DFT results

S trapped at a vacancy of Ni in NiAl (Pm-3m) was studied in r2SCAN (remark: not checked against measurements), where its base-10 logarithm of the number of vacancies per host atom needed to bind half of the sulfur atoms at 100 °C equals -36.7, its base-10 logarithm of the number of vacancies per host atom needed to bind half of the sulfur atoms at 400 °C equals -20.4 and its base-10 logarithm of the number of vacancies per host atom needed to bind half of the sulfur atoms at 800 °C equals -12.8.

S trapped at a vacancy in wolfram (Im3̄m, No. 229) was studied in r2SCAN (remark: not checked against measurements), where its base-10 logarithm of the number of vacancies per host atom needed to bind half of the sulfur atoms at 100 °C equals -96.0, its base-10 logarithm of the number of vacancies per host atom needed to bind half of the sulfur atoms at 400 °C equals -53.8 and its base-10 logarithm of the number of vacancies per host atom needed to bind half of the sulfur atoms at 800 °C equals -34.3.

S trapped at a vacancy of Si in NiSi (Pnma) was studied in r2SCAN+rVV10 on rescaled r2SCAN geometries (remark: not checked against measurements), where its base-10 logarithm of the number of vacancies per host atom needed to bind half of the sulfur atoms at 100 °C equals -58.5, its base-10 logarithm of the number of vacancies per host atom needed to bind half of the sulfur atoms at 400 °C equals -32.6 and its base-10 logarithm of the number of vacancies per host atom needed to bind half of the sulfur atoms at 800 °C equals -20.6.

Within PBEsol on rescaled r2SCAN geometries, S trapped at a vacancy of Cu in copper dialuminide (I4/mcm, No. 140) (remark: not checked against measurements) is found to have a base-10 logarithm of the number of vacancies per host atom needed to bind half of the sulfur atoms at 100 °C of -9.7, a base-10 logarithm of the number of vacancies per host atom needed to bind half of the sulfur atoms at 400 °C of -6.1 and a base-10 logarithm of the number of vacancies per host atom needed to bind half of the sulfur atoms at 800 °C of -4.5.

Within PBEsol on rescaled r2SCAN geometries, S trapped at a vacancy of Al in ruthenium monoaluminide (Pm3̄m, No. 221) (remark: not checked against measurements; the lone vacancy reconstructs, with one Ru atom moved from its own site to a site of Al) is found to have a base-10 logarithm of the number of vacancies per host atom needed to bind half of the sulfur atoms at 100 °C of -74.1, a base-10 logarithm of the number of vacancies per host atom needed to bind half of the sulfur atoms at 400 °C of -41.0 and a base-10 logarithm of the number of vacancies per host atom needed to bind half of the sulfur atoms at 800 °C of -25.7.